Simulation summary

According to PBE, a (110)-oriented surface of HfZrN₂ (space group #123) (11.3 Å film) (remark: doubtful: it includes the strain energy of another functional's geometry) has a surface energy of 1.44 J/m2.

At the r2SCAN level, a (100)-oriented surface of LaSbTe (space group #129) (6.5 Å film) shows a theoretical band gap of 0.00 eV.